r²SCAN+rVV10 run on Ag (110)/monolayer ZrSe₂ contact finished: energy per unit area to separate the interface into unrelaxed slabs = 0.895 J m⁻², interfacial separation d_int = 2.373 Å, contact work function = 4.154 eV, vacuum level shift on adding the 2D layer = 0.879 eV
r²SCAN+rVV10 run on monolayer α-In2Se3 (octahedral In down) on VSe2 finished: energy per unit area to separate the interface into unrelaxed slabs = 0.259 J m⁻², interfacial separation d_int = 3.418 Å, contact work function = 5.227 eV, vacuum level shift on adding the 2D layer = -1.167 eV
r²SCAN+rVV10 run on monolayer GaTe on Sc(10-10) (remark: the sheet didn't stay whole) finished: energy per unit area to separate the interface into unrelaxed slabs = 4.563 J m⁻², interfacial separation d_int = 1.108 Å, contact work function = 3.659 eV, vacuum level shift on adding the 2D layer = 1.037 eV
r²SCAN+rVV10 run on Co (0001)/monolayer WSSe (S side down) contact finished: energy per unit area to separate the interface into unrelaxed slabs = 1.120 J m⁻², interfacial separation d_int = 2.265 Å, contact work function = 5.136 eV, vacuum level shift on adding the 2D layer = -1.228 eV
r²SCAN+rVV10 run on ZrSiSe/monolayer PdSe₂ contact finished: energy per unit area to separate the interface into unrelaxed slabs = 0.279 J m⁻², interfacial separation d_int = 3.162 Å, contact work function = 4.906 eV, vacuum level shift on adding the 2D layer = 0.072 eV
r²SCAN+rVV10 run on Td-MoTe₂/monolayer SnSe₂ contact finished: energy per unit area to separate the interface into unrelaxed slabs = 0.247 J m⁻², interfacial separation d_int = 3.448 Å, contact work function = 4.673 eV, vacuum level shift on adding the 2D layer = 0.573 eV
r²SCAN+rVV10 run on Cu₃Au (111)/monolayer WSi₂N₄ contact finished: energy per unit area to separate the interface into unrelaxed slabs = 0.439 J m⁻², interfacial separation d_int = 3.222 Å, contact work function = 5.034 eV, vacuum level shift on adding the 2D layer = -0.807 eV
r²SCAN+rVV10 run on Os (0001)/monolayer GaSe contact finished: energy per unit area to separate the interface into unrelaxed slabs = 0.912 J m⁻², interfacial separation d_int = 2.469 Å, contact work function = 5.465 eV, vacuum level shift on adding the 2D layer = -1.295 eV
r²SCAN+rVV10 run on PtTe/monolayer GeS contact finished: energy per unit area to separate the interface into unrelaxed slabs = 0.353 J m⁻², interfacial separation d_int = 3.22 Å, contact work function = 4.761 eV, vacuum level shift on adding the 2D layer = -0.011 eV
r²SCAN+rVV10 run on Au (110)/monolayer HfS₂ contact finished: energy per unit area to separate the interface into unrelaxed slabs = 0.727 J m⁻², interfacial separation d_int = 2.416 Å, contact work function = 5.036 eV, vacuum level shift on adding the 2D layer = 0.053 eV
r²SCAN+rVV10 run on Sn (100)/monolayer MoSe₂ contact finished: energy per unit area to separate the interface into unrelaxed slabs = 0.412 J m⁻², interfacial separation d_int = 3.303 Å, contact work function = 4.213 eV, vacuum level shift on adding the 2D layer = 0.302 eV
r²SCAN+rVV10 run on monolayer phosphorene on Ru(0001) (remark: the sheet didn't stay whole) finished: energy per unit area to separate the interface into unrelaxed slabs = 3.657 J m⁻², interfacial separation d_int = 1.982 Å, contact work function = 5.145 eV, vacuum level shift on adding the 2D layer = -0.664 eV